DFT results

Formula, Symmetry, Case, Functional, Remark, Result
Si-substituted wurtzite AlN (cation-site fraction 6.25%) with compensating cation vacancies (cation-site fraction 2.08%), -, "(0001)-oriented film at +2% biaxial strain, single Al₄₄Si₃N₄₈ special quasirandom structure", DFT (LDA), the same calculation in r2SCAN+rVV10 missed its lab check, thickness-mode electromechanical coupling coefficient kt² 13.9 %
brookite TiO2 with 2 Al for Ti and 2 F for O in 8 formula units, -, "lowest-energy arrangement identified, zero stress, space group P1̄", r2SCAN+rVV10, not checked against measurements; the brookite cell's phonons weren't tested, "min(a, b, c) 5.057 Å; second-largest lattice parameter 5.417 Å; length of the longest cell axis 9.098 Å; formula unit volume Vfu 31.13 Å3; largest displacement magnitude u_max from ideal positions 0.18 Å"
amorphous InGaZnO4 (cooled at 3 K/ps), -, "In atom (bonded to 6 O at 2.01 to 2.29 Å), defect-free, quenched sample 8", r2SCAN with semicore states, "such values missed their lab check, which had only other elements; a learned potential made the glass", ¹¹⁵In quadrupolar coupling constant C_Q -323 MHz
"free-standing SnO₂ in the rutile structure (P42/mnm, (100) slab, thickness = 4 cation layers)", -, clean surface, one-shot HSE06 on r2SCAN+rVV10 orbitals and geometries, not checked against measurements; a one-shot gap may be too wide; the k-mesh can miss a band edge, E_vac − E_CBM averaged over both faces 6.03 eV; theoretical band gap Eg (counting any surface states) 3.17 eV
outward diffusion of H at the Ni/Si-terminated NiSi(111) surface, -, "axes b < a < c, the most weakly bound atom of an adsorbed layer of 10.4 H atoms/nm² (8 per cell), with the others left on the surface, from its most stable site up to 2.15 Å deep to that on the surface, no tunneling", BEEF-vdW + harmonic transition-state theory on rescaled rev-vdW-DF2 geometries and vibrations, not checked against measurements, base-10 logarithm of the rate constant in s⁻¹ at 200 °C 12.0; base-10 logarithm of the rate constant in s⁻¹ at 300 °C 12.2; base-10 logarithm of the rate constant in s⁻¹ at 400 °C 12.4
TaSi₂, "P6₂22, #180", "Ni dissolved, rich conditions defined by equilibrium with the elemental solids or by vacancy formation energies falling to zero, other intermetallic or compound phases disregarded", DFT (r2SCAN), this method missed its lab check, "equilibrium activation energy for diffusion by the Si vacancy mechanism, relative to its most stable site (Ta-rich limit) 2.46 eV; activation energy for Si-vacancy-mediated diffusion at equilibrium under Si-rich conditions, referenced to the most stable site 3.15 eV"
layered hexagonal (held flat) ZnO with Cd on 4.17% of the cation sites, -, "stress-free, one quasi-random Zn46Cd2O48 cell", HSE06 on r2SCAN+rVV10 geometries, not checked against measurements, "energy difference from the wurtzite phase, E − E_wurtzite 131.0 meV per formula unit"
F_Se in free-standing monolayer 2H-WSe₂, -, -, hybrid DFT (HSE06), "such sites, shapes and spins missed their lab check", "total spin moment, charge state -1 0.0 μ_B; d(F–W) to the nearest neighbour at q = -1 2.20 Å; Bader partial charge on the F atom, cell charge -1 -0.77 e"
oxygen atom at a regular site near the amorphous Al₂O₃/amorphous InGa₃Zn₂O₈ interface, -, "0.3 Å into the amorphous InGa3Zn2O8 from interface 1, total charge +1, reaction: O-H → H on another O, sought towards the channel's middle", r2SCAN + harmonic transition-state theory, one path at one site in one model; only H's modes are counted; no tunnelling; not checked against measurements, H/D KIE for the forward step at 125 °C 3.5; H/D KIE for the forward step at 400 °C 2.3; hydrogen-to-deuterium isotope effect on the backward reaction rate at 125 °C 3.5; hydrogen-to-deuterium isotope effect on the backward reaction rate at 400 °C 2.3
alpha-GaN, -, "boron substituting for gallium neighboring boron substituting for gallium (BGa–BGa), charge +1, spin 1/2, about C1 symmetry, nucleus: Ga with 4 N at 1.94 to 2.00 Å, 3.26 Å from the atom with the most spin", hybrid DFT (HSE06), the isotropic part lacks core polarization, isotropic hf interaction constant a of ⁶⁹Ga -9.25 MHz; anisotropic part (A∥ − a_iso)/2 of the ⁶⁹Ga hyperfine interaction 0.66 MHz
wurtzite Al₀.₆₇Sc₀.₃₃N(0001) thin-film capacitor with its top and bottom Mo(110) electrodes shorted together, -, "10 cation layers, cation-ordered alloy with the minority species in zigzag chains, body-centered cubic Mo strained into lattice match with the film, sharp-interface monodomain model", r2SCAN+rVV10, not checked against measurements, out-of-plane polarization at the film center normalized to the bulk value 102 %
amorphous SiO2 with 4.1 OH per nm², -, "reaction [CHO2]* + HfCl4 → Cl* + [CHO2]HfCl3 at a full inhibitor layer of HCOOH (bound by HCOOH + OH* → CHO2* + H2O; 4.1 per nm²), 1.45 nm² cell, gas at 10 Pa", transition-state theory on rev-vdW-DF2//r2SCAN+rVV10, "not checked against measurements; from a constrained structure, not a true saddle; one patch of a glass that a learned potential made; the slab has a lower form; with estimated vibrations", "Arrhenius activation energy Ea with the adsorbed state as initial state, T = 250 °C 1.35 eV; log10 of the forward rate constant from the adsorbed state (s⁻¹) at 250 °C 0.1; log10 of the reverse rate constant in s⁻¹ at 250 °C 3.9; log10 of the fraction of impinging molecules that react at 250 °C -8.1"
the fourth transition state in the aqueous cleavage of the Si-N bond of Si(NH2)3-NHSiH3 (a cluster model of silicon nitride) by H3PO4 with H3O⁺, -, "3 further explicit waters, etchant at 1 mol/L, its parts already together, associative path; at this point: 2 H transfers", B3LYP-D4/C-PCM, -, Si-N bond distance (bond to the leaving group) 1.782 Å; modulus of the imaginary frequency ωi 413 1/cm
clean Pt(111) surface, -, "Cl atom (in Cl3Hf; bonded to Hf, and to Pt of the surface) of the adsorbed product of the step HfCl4 → HfCl3* + Cl*, coverage 0.94 × 10¹⁴ cm⁻²", RPBE ΔSCF on r2SCAN+rVV10 geometries, "its lab check passed, but had no case like this; the program warned about the relaxation's electronic state; the product may have lower forms", "Cl 2p3/2 BE (vs. EF, one-point calibration to experiment) 198.05 eV"
atomic oxygen adsorbate on unpassivated RuAl(110), -, coverage of 1.00 × 10¹⁴ cm⁻², vdW-DF2, -, shortest bond from adsorbate O to surface Al 1.80 Å
dissociative electron attachment to gas-phase WCl₂Br₂ yielding WCl₂Br⁻ + Br, -, -, CCSD(T)//ωB97X-D3(BJ), not checked against measurements, thermodynamic energy threshold E_thr at 0 K 1.21 eV
Zr2Ni2In, P4/mbm, r2SCAN structure, HSE06 + Boltzmann transport with a constant mean free path, not checked against measurements, "orbital contribution to the transverse MR ratio (3-axis avg., B·λ = 100 T·nm) 1.2 %; orbital contribution to the transverse MR ratio (3-axis avg., B·λ = 1000 T·nm) 29 %; longitudinal orbital MR ratio [ρ(B) − ρ(0)]/ρ(0) at Bℓ = 100 T nm, three-axis mean 0.75 %; longitudinal orbital MR ratio [ρ(B) − ρ(0)]/ρ(0) at Bℓ = 1000 T nm, three-axis mean 18 %"
Ga₂O₃ (amorphous), -, "Ga atom (neighbours O at 1.81, 1.87, 1.97 and 2.17 Å; nearest metal Ga at 2.98 Å; 1.86 Å from the defect) at an O vacancy (charge +1; the missing O was bonded to 3 Ga; nearest metals Ga at 1.7 Å, Ga at 1.9 Å, Ga at 2.5 Å, Ga at 3.0 Å and Ga at 3.5 Å)", LAK on r2SCAN geometries, a learned potential made the glass; this form is never the stable one in HSE06, s contribution to the local spin moment in the PAW sphere 0.032 electrons; p component of the local spin magnetization in the PAW sphere 0.057 electrons; spin-up minus spin-down d occupation in the atom's PAW sphere 0.013 electrons
c-C5H5(a) → c-[CCHCHCHCH](a) + H(a) on Ir(111), -, -, optB88-vdW//rev-vdW-DF2, the same calculation in rev-vdW-DF2 missed its lab check, transition-state energy relative to the adsorbed reactant 1.21 eV
monoclinic HfO₂, "P2₁/c, #14", "molybdenum substituting for hafnium (MoHf), charge -3, spin 1/2, about C1 symmetry, nucleus: Mo with 5 O at 2.04 to 2.27 Å and 1 Hf at 2.74 Å, part of the defect and with the most spin", r2SCAN on HSE06 geometries, not checked against measurements; this charge is never the stable one, quadrupole coupling constant e²qQ/h of ⁹⁵Mo -4.00 MHz
InP, F-43m, "in shear on (001) along [100], other stresses relaxed", DFT (r2SCAN), "past the peak, where the crystal may have given way", In-P bond length (most elongated bond of this type) under a shear strain of 30.6% 2.633 Å
near-interface H interstitial in Si₃N₄/Si(001), -, "0.3 Å into the Si from interface 2, bonded to 1 N at charge +1, bonded to 1 N at charge -1", hybrid DFT (HSE06), one site in one model, "integrated spin density in charge state +1 0.00 μ_B; shortest bond distance from the H atom, to a neighbouring N, charge state +1 1.027 Å; atomic charge of H in the intrinsic atomic orbital basis, charge state +1 0.31 e"
Σ83 (735)[11-2] symmetric tilt grain boundary in fluorite NiSi2, -, -, DFT (r2SCAN), not checked against measurements, GB energy 0.989 J m-2; area-normalized excess volume 0.27 Å
EtCpH(ads) on Rh(211), -, EtCpH: 1-ethylcyclopentadiene, rev-vdW-DF2, -, shortest C–Rh bond length between adsorbate and surface 2.14 Å; longest C-C bond length in the adsorbate 1.53 Å